Calculated properties

formula & system & functional & remark & Si 2p binding energy shift relative to the average inside the defect-free amorphous SiO$_{2}$ [eV] & initial-state contribution to the Si 2p core-level shift relative to the mean line position inside defect-free amorphous SiO$_{2}$ [eV] & final-state shift ΔE$_{FS}$(Si 2p) vs. the mean line inside a-SiO$_{2}$ without the defect [eV] \\
\hline
(100)-oriented orthorhombic Hf$_{0.5}$Zr$_{0.5}$O$_{2}$ on amorphous SiO$_{2}$ & Si atom (bonded to 4 O at 1.58 to 1.70 Å; 1.0 Å from the defect's centre; 1.0 Å into the amorphous SiO2 from the interface) at an O vacancy with added 2 H (charge +2; 0.7 Å into the amorphous SiO2 from the interface) in a stack & PBEsol ΔSCF on HSE06 geometries & atoms' shifts narrowly missed their lab check; one small model of the interface; the alloy is an ordered stand-in; includes a wider rearrangement of the stack; the frozen core made Si's shifts 12% too large in test molecules & 0.44 & 0.85 & -0.41 \\